DFT results

Calculations on MnNb$_{2}$O$_{6}$ in C2/m, #12 with r²SCAN+U yield an elastic stiffness constant C$_{44}$ of 33.9 GPa, an elastic stiffness constant C$_{55}$ of 67.1 GPa, an elastic stiffness constant C$_{66}$ of 41.6 GPa, an elastic stiffness constant C$_{15}$ of 18.0 GPa, an elastic stiffness constant C$_{25}$ of -11.5 GPa and an elastic stiffness constant C$_{35}$ of -3.3 GPa.
With DFT (r2SCAN), we obtain for Y3Mg2Pd3In in Amm2 an elastic stiffness constant C$_{11}$ of 98.7 GPa, an elastic stiffness constant C$_{12}$ of 72.2 GPa, an elastic stiffness constant C$_{13}$ of 74.3 GPa, an elastic stiffness constant C$_{22}$ of 110 GPa, an elastic stiffness constant C$_{23}$ of 62.6 GPa and an elastic stiffness constant C$_{33}$ of 108 GPa.
Calculations on Ba$_{3}$InSi in C2/m, #12 with DFT (r2SCAN) yield an elastic stiffness constant C$_{46}$ of -2.7 GPa.
With DFT (r2SCAN), we obtain for CaLa$_{3}$Y$_{3}$ in P$\bar{1}$, #2 an elastic stiffness constant C$_{45}$ of -0.3 GPa, an elastic stiffness constant C$_{46}$ of 0.2 GPa and an elastic stiffness constant C$_{56}$ of -0.1 GPa.
Calculations on Te$_{2}$Y$_{3}$Zn in Immm, #71 with r²SCAN+rVV10 yield an elastic stiffness constant C$_{44}$ of 25.1 GPa, an elastic stiffness constant C$_{55}$ of 62.4 GPa and an elastic stiffness constant C$_{66}$ of 19.0 GPa.
Calculations on Ca$_{2}$La$_{5}$Y in I4/mmm, #139 with DFT (r2SCAN) yield an elastic stiffness constant C$_{11}$ of 24.8 GPa, an elastic stiffness constant C$_{12}$ of 25.4 GPa, an elastic stiffness constant C$_{13}$ of 19.4 GPa, an elastic stiffness constant C$_{33}$ of 35.8 GPa, an elastic stiffness constant C$_{44}$ of 18.8 GPa and an elastic stiffness constant C$_{66}$ of 19.7 GPa.
With DFT (r2SCAN), we obtain for AlLa$_{2}$Rh in Amm2, #38 an elastic stiffness constant C$_{11}$ of 67.2 GPa, an elastic stiffness constant C$_{12}$ of 36.8 GPa, an elastic stiffness constant C$_{13}$ of 54.3 GPa, an elastic stiffness constant C$_{22}$ of 75.1 GPa, an elastic stiffness constant C$_{23}$ of 53.6 GPa and an elastic stiffness constant C$_{33}$ of 87.0 GPa.
With r²SCAN+rVV10, we obtain for Ba3Ag2Sb4 in C2/m an elastic stiffness constant C$_{11}$ of 59.8 GPa, an elastic stiffness constant C$_{12}$ of 32.9 GPa, an elastic stiffness constant C$_{13}$ of 13.7 GPa, an elastic stiffness constant C$_{22}$ of 94.1 GPa, an elastic stiffness constant C$_{23}$ of 32.3 GPa and an elastic stiffness constant C$_{33}$ of 66.1 GPa.
With DFT (r2SCAN), we obtain for B$_{4}$CeRe in Pbam, #55 an elastic stiffness constant C$_{44}$ of 198 GPa, an elastic stiffness constant C$_{55}$ of 211 GPa and an elastic stiffness constant C$_{66}$ of 224 GPa.
With DFT (r2SCAN), we obtain for PrZr2F11 in Ibam an elastic stiffness constant C$_{11}$ of 194 GPa, an elastic stiffness constant C$_{12}$ of 68.9 GPa, an elastic stiffness constant C$_{13}$ of 50.6 GPa, an elastic stiffness constant C$_{22}$ of 162 GPa, an elastic stiffness constant C$_{23}$ of 68.6 GPa and an elastic stiffness constant C$_{33}$ of 99.5 GPa.
Calculations on AlAu$_{8}$In$_{2}$ in Immm, #71 with DFT (r2SCAN) yield an elastic stiffness constant C$_{44}$ of 26.8 GPa, an elastic stiffness constant C$_{55}$ of 25.6 GPa and an elastic stiffness constant C$_{66}$ of 32.8 GPa.
Calculations on CuO$_{2}$Pd in Pmna, #53 with DFT (r2SCAN) yield an elastic stiffness constant C$_{44}$ of 92.2 GPa, an elastic stiffness constant C$_{55}$ of 30.1 GPa and an elastic stiffness constant C$_{66}$ of 28.5 GPa.